First-principles data

With rev-vdW-DF2, we obtain for Al-terminated Al3Ti(110) with N at the transition state for inward diffusion (θ_N = 10.0 nm⁻² (7 atoms/cell), least-bound adatom between its lowest on-surface minimum and its lowest subsurface minimum at depth ≤ 2.15 Å, rest of the adlayer still adsorbed) (remark: the layer reconstructs the surface, and other reconstructions may be lower; the highest saddle may be that of a move along the surface; the saddle leads to a state with a displaced host atom) a greatest distance moved by a host atom under the combined influence of the cell's N atoms of 2.90 Å and a host-lattice strain energy per cell due to all N atoms of 5.65 eV.

Calculations on the S adatom on the mixed Ni/Si-terminated NiSi(010) surface (lattice setting b < a < c, 1.7 × 10¹⁴ S atoms/cm², preferred site) with rev-vdW-DF2 yield a maximum host-atom displacement of 0.11 Å and a host strain energy E_strain of 0.10 eV.

With rev-vdW-DF2, we obtain for subsurface interstitial S under the Pt(111) surface (2.1 S atoms/nm², most stable site up to 2.15 Å deep) a maximum host-atom displacement of 0.63 Å and a host strain energy E_strain of 2.18 eV.

Calculations on atomic F on the Ru(0001) surface (the most weakly bound atom of an adsorbed layer of 5.2 F atoms/nm² (3 per cell), with the others left on the surface, most stable site) with rev-vdW-DF2 yield a greatest distance moved by a host atom under the combined influence of the cell's F atoms of 0.02 Å and a host-lattice strain energy per cell due to all F atoms of 0.04 eV.

With rev-vdW-DF2, we obtain for Si-terminated ZrSi2(021) with F at the transition state for inward diffusion (axes c < a < b, the most weakly bound atom of an adsorbed layer of 9.8 F atoms/nm² (6 per cell), with the others left on the surface, between its most stable site on the surface and that up to 2.58 Å deep) (remark: a whole plane shifted sideways, so it may depend on the slab's size; the saddle leads to a state with another adatom moved) a greatest distance moved by a host atom under the combined influence of the cell's F atoms of 1.94 Å and a host-lattice strain energy per cell due to all F atoms of 4.53 eV.

Calculations on an interstitial F atom beneath the PtSi(011) surface with Si termination (lattice parameters ordered b < a < c, 1.3 atoms nm⁻² F, minimum-energy site 2.37–4.73 Å into the slab) with rev-vdW-DF2 yield a maximum host-atom displacement of 0.68 Å and a host strain energy E_strain of 2.13 eV.

With rev-vdW-DF2, we obtain for atomic Cl on the W(100) surface (1.2 Cl atoms/nm², most stable site) a maximum host-atom displacement of 0.06 Å and a host strain energy E_strain of 0.06 eV.

Calculations on the transition state for diffusion of B into the Co/Si-terminated CoSi2(110) surface (1.2 B atoms/nm², between its most stable site on the surface and that up to 2.15 Å deep) with rev-vdW-DF2 yield a maximum host-atom displacement of 1.17 Å and a host strain energy E_strain of 1.48 eV.

Calculations on N at a subsurface interstitial site of the C54-phase TiSi2(131) surface terminated by both Si and Ti (axes a < b < c, the most weakly bound atom of an adsorbed layer of 9.5 N atoms/nm² (7 per cell), with the others left on the surface, most stable site up to 2.15 Å deep) with rev-vdW-DF2 (remark: the layer reconstructs the surface, and other reconstructions may be lower) yield a greatest distance moved by a host atom under the combined influence of the cell's N atoms of 1.65 Å and a host-lattice strain energy per cell due to all N atoms of 4.69 eV.

With rev-vdW-DF2, we obtain for the phosphorus atom adsorbed on the (100) surface of copper (most favorable site, 1.7 P atoms nm⁻²) a maximum host-atom displacement of 0.11 Å and a host strain energy E_strain of 0.09 eV.

Calculations on the transition state for diffusion of H into the Ti(0001) surface (1.9 H atoms/nm², between its most stable site on the surface and that up to 2.15 Å deep) with rev-vdW-DF2 (remark: magnetic, but relaxed without spin) yield a maximum host-atom displacement of 0.40 Å and a host strain energy E_strain of 0.29 eV.

With rev-vdW-DF2, we obtain for the fluorine atom adsorbed on the (100) surface of rhodium (adsorbate density 5.2 F nm⁻² (3/cell), lowest-energy position of the weakest-bound atom, remaining adsorbates on the surface) a greatest distance moved by a host atom under the combined influence of the cell's F atoms of 0.07 Å and a host-lattice strain energy per cell due to all F atoms of 0.16 eV.

Calculations on atomic oxygen on the Si-terminated (112) face of tetragonal MoSi2 (adsorbate density 9.7 O nm⁻² (8/cell), lowest-energy position of the weakest-bound atom, remaining adsorbates on the surface) with rev-vdW-DF2 (remark: the layer reconstructs the surface, and other reconstructions may be lower; metastable, as a structure with another adatom moved lies lower) yield a greatest distance moved by a host atom under the combined influence of the cell's O atoms of 1.44 Å and a host-lattice strain energy per cell due to all O atoms of 5.66 eV.

Calculations on an interstitial B atom beneath the θ-CuAl2(001) surface with Al termination (B areal density 1.4 nm⁻², energetically preferred site between 2.15 and 5 Å deep) with rev-vdW-DF2 yield a maximum host-atom displacement of 0.81 Å and a host strain energy E_strain of 0.90 eV.

With rev-vdW-DF2, we obtain for Si-terminated TaSi2(10-12) with S at the transition state for inward diffusion (S coverage 1.0 atoms/nm², between the most stable surface site and the most stable subsurface site up to 2.15 Å deep) a maximum host-atom displacement of 1.48 Å and a host strain energy E_strain of 5.15 eV.

With rev-vdW-DF2, we obtain for interstitial P beneath the N-terminated (10-11) surface of ε-TaN (P areal density 1.2 nm⁻², energetically preferred site between 2.15 and 4.3 Å deep) (remark: a host atom moved far off its site) a maximum host-atom displacement of 1.36 Å and a host strain energy E_strain of 5.57 eV.

Calculations on subsurface interstitial N under the Sc-terminated ScSi(010) surface (axes c < a < b, 1.7 N atoms/nm², most stable site 2.15 to 4.3 Å deep) with rev-vdW-DF2 (remark: run without spin, though it may be magnetic) yield a maximum host-atom displacement of 0.22 Å and a host strain energy E_strain of 0.45 eV.

With rev-vdW-DF2, we obtain for the transition state for H diffusion into Mo(111) (hydrogen coverage 1.9 nm⁻², connecting the most favorable sites at most 2.15 Å and 2.15–4.3 Å beneath the surface) a maximum host-atom displacement of 0.16 Å and a host strain energy E_strain of 0.27 eV.

Calculations on subsurface F_i in WSi2(112) (tetragonal, Si termination) (4.8 F/nm² adlayer (4 per cell), weakest-bound atom placed in its most stable position 2.15 to 4.3 Å beneath the surface, all others adsorbed) with rev-vdW-DF2 (remark: metastable, as a structure with a displaced host atom lies lower) yield a greatest distance moved by a host atom under the combined influence of the cell's F atoms of 1.02 Å and a host-lattice strain energy per cell due to all F atoms of 2.38 eV.